Simulation summary

According to HSE06 hybrid DFT, interstitial Zr in diamond cubic Si (Fd-3m) (charge 0, spin 1, about C3v symmetry, nucleus: Si with 4 Si at 2.34 to 2.47 Å and 1 Zr at 2.78 Å, 2.78 Å from the atom with the most spin, mean of 3 alike) (remark: the ground state is unsure; not fully relaxed; the isotropic part lacks core polarization) has an isotropic HFCC of ²⁹Si of -2.43 MHz and a silicon-29 dipolar hyperfine coupling constant (A∥ − A_iso)/2 of -6.01 MHz.